Calculated properties

1. β-Ga2O3, Ag_Ga, on the 4i site with 6 O neighbours at a mean 2.00 Å: DD-RSH-CAM (remark: this charge state isn't settled) distance from the Ag atom to its nearest neighbour, O (charge -1) 2.06 Å, displacement of the Ag atom from the lattice site (charge -1) 0.03 Å, distance from the Ag atom to its nearest neighbour, O (charge -2) 2.22 Å, displacement of the Ag atom from the lattice site (charge -2) 0.30 Å